Simulation summary

compound  case  functional  remark  result
slab model of the tetragonal ZrO2 (110) surface (P42/nmc, free-standing, 6 cation layers)  indexed with a = 3.6 Å, b = 3.6 Å, c = 5.2 Å, 1 × (3 O → 2 N) per face per 26 Å² cell  one-shot HSE06 on r²SCAN+rVV10 orbitals and geometries  not checked against measurements; it may have no barrier to the lower form; only metastable; the k-mesh can miss a band edge  ionization energy of the surface with the higher vacuum level 7.35 eV; ionization potential (IP) at the face with the lower vacuum level 5.63 eV; χ (face with higher E_vac) 4.06 eV; electron affinity χ at the face with the lower vacuum level 2.34 eV; calculated bandgap (counting any surface states) 3.29 eV
unsupported (011) nanosheet comprising 8 cationic layers of orthorhombic Pca21-HfO2  polar c axis, +1.5% in-plane biaxial strain, unpassivated  r²SCAN+rVV10  the same calculation in HSE06 missed its lab check; it may have no barrier to the lower form; only metastable; the k-mesh can miss a band edge  IP (bulk VBM, P⁺ surface) 5.42 eV; ionization energy (IE) from the bulk VBM at the face with negative polarization charge 7.14 eV
unsupported (100) nanosheet comprising 6 cationic layers of orthorhombic Pca21-Hf0.5Zr0.5O2  polarized along c, alternating planes of hafnium and zirconium, 2 oxygen per 26 Å² of each face exchanged one-to-one for NH  r²SCAN+rVV10  not checked against measurements; sensitive to the arrangement of H; the k-mesh can miss a band edge  surface ionization energy at the positive end of the polarization 5.29 eV; ionization energy of the negative polar surface 5.46 eV; electron affinity (EA) on the face with positive polarisation charge 2.11 eV; χ (P⁻ surface) 2.28 eV; calculated bandgap (counting any surface states) 3.18 eV
free-standing (001)-cut slab of Pbca TiO2 (brookite) containing 6 layers of metal atoms  O exchanged for NH on both surfaces at 2 per 50 Å² each, indexed to lattice parameters 9.2, 5.4 and 5.1 Å  r²SCAN+rVV10  the same calculation in HSE06 missed its lab check; sensitive to the arrangement of H; the k-mesh can miss a band edge  ionization energy (IE) from the bulk VBM to the mean vacuum level of the two faces 6.75 eV